Calculated properties

1. C1 O7 Pr2 Si1 [P-1]: DFT-r2SCAN hole mass (at 21° from [111]) 1.5 m_e, hole mass (at 8° from [1−1−1]) 5.4 m_e, hole mass (at 26° from [1−11]) 7.9 m_e